First-principles data

We ran r2SCAN+rVV10 on one H2O molecule in amorphous AlN network (lowest-energy solute site in one amorphous cell, centred 2.15 Å from the nearest atom of the solute-free host, minimum solute–host separation r(H–N) = 1.44 Å) (remark: not checked against measurements; a learned potential made the glass; for the intact gas, which may also react with the glass) and found that its ΔE_sol (free gas → dissolved state, negative if exothermic) is 0.32 eV and its zero-point energy (ZPE) contribution to the energy of solution is 0.08 eV.

We ran r2SCAN+rVV10 on rescaled r2SCAN geometries on H at an interstitial site (Hᵢ) in NV in P6̄m2, no. 187 (H absorbed from H₂ gas into its preferred site, coordinated to 3 V and 6 N) (remark: not checked against measurements) and found that its E_sol (no ZPE) is 0.88 eV and its E_sol incl. r2SCAN ZPE is 1.04 eV.

We ran RPBE on r2SCAN geometries on a W atom occupying an Al lattice site (W_Al) in AlNi in Pm3̄m, no. 221 (remark: not checked against measurements) and found that its heat of solution of tungsten (references: bulk W and bulk Al) is 2.24 eV.

When an excess Al atom in non-crystalline MgAl₂O₄ (charge state +3, E_F at midgap, averaged over the lowest-energy site of each cell) is calculated with r2SCAN (remark: not checked against measurements; a learned potential made the glass), the incorporation energy with respect to bulk Al is -1.63 eV and the solution energy relative to a free aluminum atom is -5.21 eV.